Calculated properties

* gas-phase dissociative electron attachment e⁻ + GaMe(OSiMe3) → GaMe + OSiMe3⁻: r2SCAN-D4//ωB97X-D3(BJ) (remark: not checked against measurements) thermochemical onset at 0 K 0.38 eV
* ZnI + Cl⁻ channel of DEA to gaseous ZnClI: r2SCAN-D4//ωB97X-D3(BJ) (remark: not checked against measurements) thermochemical onset at 0 K 0.72 eV
* F⁻ formation from gaseous C2F5CH=CH2 by electron-induced ion-pair dissociation, leaving CF3CFCHCH2⁺, parent molecule: 3,3,4,4,4-pentafluoro-1-butene: r2SCAN-D4//ωB97X-D3(BJ) (remark: not checked against measurements) thermochemical onset at 0 K 9.47 eV
* gas-phase ion-pair formation e⁻ + Hf(CH2Ph)Cl3 → HfCl3⁻ + CH2Ph⁺ + e⁻: PBE0-D3(BJ)//ωB97X-D3(BJ) (remark: not checked against measurements) thermochemical onset at 0 K 9.00 eV
* formation of [CF3]⁻ and rearranged [As(CF3)]⁺ from As(CF3)2(g) by an electron-impact ion-pair process: r2SCAN-D4//ωB97X-D3(BJ) (remark: not checked against measurements) thermochemical onset at 0 K 9.37 eV
* dissociative ionization of gaseous ScBr3 into ScBr2 + Br⁺ + 2 e⁻ by electron impact: B2GP-PLYP-D3(BJ)//ωB97X-D3(BJ) (remark: not checked against measurements) thermochemical onset at 0 K 16.27 eV
* the gas-phase dissociative electron attachment e⁻ + GaMe2(nBu) → GaMe(nBu)⁻ + CH3: B2GP-PLYP-D3(BJ)//ωB97X-D3(BJ) (remark: not checked against measurements) thermochemical onset at 0 K 2.17 eV
* gas-phase dissociative ionization e⁻ + SnHEt2 → SnHEt + C2H5⁺ + 2 e⁻: ωB97M-V//ωB97X-D3(BJ) (remark: not checked against measurements) thermochemical onset at 0 K 9.53 eV
* gas-phase dissociative ionization e⁻ + SnH2Me → SnH2 + CH3⁺ + 2 e⁻: r2SCAN-D4//ωB97X-D3(BJ) (remark: not checked against measurements) thermochemical onset at 0 K 11.85 eV
* gas-phase dissociative ionization e⁻ + TeHMe → TeH⁺ + CH3 + 2 e⁻: ωB97M-V//ωB97X-D3(BJ) (remark: not checked against measurements) thermochemical onset at 0 K 11.25 eV
* the gas-phase dissociative electron attachment e⁻ + GeF2(OH) → GeF(OH)⁻ + F: PBE0-D3(BJ)//ωB97X-D3(BJ) (remark: not checked against measurements) thermochemical onset at 0 K 2.48 eV
* gas-phase ion-pair formation e⁻ + Hf(OtBu)3 → Hf(OtBu)2⁺ + OtBu⁻ + e⁻: ωB97M-V//ωB97X-D3(BJ) (remark: not checked against measurements) thermochemical onset at 0 K 9.15 eV
* NF2CF2 + F⁻ channel of DEA to gaseous CF3NF2, parent molecule: pentafluoromethylamine: B2GP-PLYP-D3(BJ)//ωB97X-D3(BJ) (remark: not checked against measurements) thermochemical onset at 0 K 1.91 eV
* dissociative ionization of gaseous IrFCl3 into IrCl3 + F⁺ + 2 e⁻ by electron impact: CCSD(T)//ωB97X-D3(BJ) (remark: not checked against measurements) thermochemical onset at 0 K 20.42 eV
* gas-phase dissociative ionization e⁻ + ZnH(tBu) → ZnH + tBu⁺ + 2 e⁻: PBE0-D3(BJ)//ωB97X-D3(BJ) (remark: not checked against measurements) thermochemical onset at 0 K 9.08 eV
* gas-phase dissociative electron attachment e⁻ + HMe-amd → CH3NC(CH3)NH⁻ + CH3, parent molecule: N,N'-dimethylacetamidine: PBE0-D3(BJ)//ωB97X-D3(BJ) (remark: not checked against measurements) thermochemical onset at 0 K 1.49 eV
* dissociative ionization of gas-phase SiCl(NH3) by electron impact to give Si(NH3)⁺ + Cl + 2e⁻: r2SCAN-D4//ωB97X-D3(BJ) (remark: not checked against measurements) thermochemical onset at 0 K 10.91 eV
* dissociative ionization of gaseous WOF4(AsH3) into WOF3(AsH3) + F⁺ + 2 e⁻ by electron impact: B2GP-PLYP-D3(BJ)//ωB97X-D3(BJ) (remark: not checked against measurements) thermochemical onset at 0 K 22.53 eV
* the gas-phase dissociative electron attachment e⁻ + SiMe(vinyl) → Si(vinyl)⁻ + CH3: PBE0-D3(BJ)//ωB97X-D3(BJ) (remark: not checked against measurements) thermochemical onset at 0 K 1.86 eV
* dissociative electron attachment to gas-phase Rh(CO)(PH3) producing Rh(PH3)⁻ and CO: r2SCAN-D4//ωB97X-D3(BJ) (remark: not checked against measurements; a ground state's spin is unsure) thermochemical onset at 0 K 1.52 eV
* dissociative ionization of gaseous BF2I into BFI + F⁺ + 2 e⁻ by electron impact: PBE0-D3(BJ)//ωB97X-D3(BJ) (remark: not checked against measurements) thermochemical onset at 0 K 24.35 eV
* gas-phase dissociative electron attachment e⁻ + Rh(Me-amd)(C2H4)2 → Rh(Me-amd)(C2H4)⁻ + C2H4, Me-amd: N,N'-dimethylacetamidinato: B2GP-PLYP-D3(BJ)//ωB97X-D3(BJ) (remark: not checked against measurements) thermochemical onset at 0 K 1.08 eV
* dissociative ionization of gas-phase SeOBr2 by electron impact to give SeOBr⁺ + Br + 2e⁻: CCSD(T)//ωB97X-D3(BJ) (remark: not checked against measurements) thermochemical onset at 0 K 10.90 eV
* dissociative attachment process e + GaClBr2 → Br + GaClBr⁻ in the gas phase: r2SCAN-D4//ωB97X-D3(BJ) (remark: not checked against measurements) thermochemical onset at 0 K 0.53 eV
* gas-phase dissociative electron attachment e⁻ + AlH(NEt2) → AlH⁻ + NEt2: r2SCAN-D4//ωB97X-D3(BJ) (remark: not checked against measurements) thermochemical onset at 0 K 2.15 eV
* gas-phase ion-pair formation e⁻ + Te(tBu)F → Te(tBu)⁺ + F⁻ + e⁻: B2GP-PLYP-D3(BJ)//ωB97X-D3(BJ) (remark: not checked against measurements) thermochemical onset at 0 K 8.11 eV
* gas-phase dissociative electron attachment e⁻ + SiMe2(OH)2 → SiMe(OH)2 + CH3⁻: ωB97M-V//ωB97X-D3(BJ) (remark: not checked against measurements) thermochemical onset at 0 K 4.07 eV
* dissociative attachment process e + MoHF → H + MoF⁻ in the gas phase: B2GP-PLYP-D3(BJ)//ωB97X-D3(BJ) (remark: not checked against measurements; a ground state's spin is unsure) thermochemical onset at 0 K 1.73 eV
* gas-phase ion-pair formation e⁻ + PdCp(NH2) → Pd(NH2)⁺ + Cp⁻ + e⁻: B2GP-PLYP-D3(BJ)//ωB97X-D3(BJ) (remark: not checked against measurements) thermochemical onset at 0 K 8.57 eV
* gas-phase dissociative ionization e⁻ + Ga(CH2Ph)Cl2 → GaCl2⁺ + CH2Ph + 2 e⁻: PBE0-D3(BJ)//ωB97X-D3(BJ) (remark: not checked against measurements) thermochemical onset at 0 K 10.73 eV
* the gas-phase dissociative ionization e⁻ + SiCl3(StBu) → SiCl2(StBu) + Cl⁺ + 2 e⁻: r2SCAN-D4//ωB97X-D3(BJ) (remark: not checked against measurements) thermochemical onset at 0 K 17.49 eV
* the gas-phase dissociative electron attachment e⁻ + Hf(OEt)3 → Hf(OEt)2⁻ + OEt: ωB97M-V//ωB97X-D3(BJ) (remark: not checked against measurements; a structure keeps a stray imaginary mode) thermochemical onset at 0 K 4.62 eV